crystal & case & method & remark & result \\
\hline
Ni(dmap)2 adsorbed on Al/Ni-terminated NiAl(110) precovered with 4.9 Al(CH3) per nm² & 1.64 nm² cell, dmap: 1-dimethylamino-2-propoxide & rev-vdW-DF2 & the layer rearranges into a higher form than its reference, and a lower one may exist; an adsorbed state may be short-lived & minimum bond length from adsorbed-species oxygen to surface aluminum 1.91 Å; length of the C–C bond in the adsorbed state 1.52 Å; largest Ni-O bond length inside the adsorbate 1.96 Å; largest C-O bond length inside the adsorbate 1.45 Å; largest Ni-N bond length inside the adsorbate 1.95 Å; largest C-N bond length inside the adsorbate 1.50 Å \\
adsorbed O atom on the Al-terminated RuAl(100) surface precovered with 11.2 CO/nm² & 1.07 nm² cell & rev-vdW-DF2 & the layer rearranges into a higher form than its reference, and a lower one may exist & minimum bond length from adsorbed-species oxygen to surface aluminum 1.81 Å; minimum bond length from adsorbed-species oxygen to surface ruthenium 2.35 Å \\